DFT results

According to HSE06, O vacancy near the amorphous SiO₂/amorphous InGaZnO₄ interface (model 2) (1.7 Å deep in a-SiO₂, measured from interface 1) (remark: one site in one model; one charge is only metastable; a nearby site is lower; a lower state of another sort isn't counted; includes a wider rearrangement of the stack; this method missed its lab check) has an E(+2/+1) − EV, with EV of amorphous InGaZnO₄ of 2.67 eV.
At the HISS level, V_O–Se complex near the a-Al₂O₃/a-InGaZnO₄ interface (0.2 Å deep in a-InGaZnO₄, measured from interface 1) (remark: one site in one model; a metastable level in HSE06; the passivant doesn't stay bonded at the defect; includes a wider rearrangement of the stack; an unsure charge correction; its depth differs with its charge; the same calculation in HSE06 missed its lab check) shows an E(+6/+5) − EV, with EV of amorphous InGaZnO₄ of 1.68 eV.
According to HSE06, near-interface In_Hf in an a-HfO₂/a-InGaZnO₄ stack (a-HfO₂ side, 2.1 Å from interface 1, site with 7 O nearest neighbors) (remark: one site in one model; involves a charge at which the stack's own anions bond to each other; this method missed its lab check) has an E(+1/-1) − EV, with EV of amorphous InGaZnO₄ of 1.65 eV, a trap depth below the conduction band of amorphous InGaZnO₄, +1/-1 transition of 0.97 eV, an E(+1/-1) − EV, with EV of amorphous HfO₂ of 1.33 eV and a trap depth below the conduction band of amorphous HfO₂, +1/-1 transition of 4.22 eV.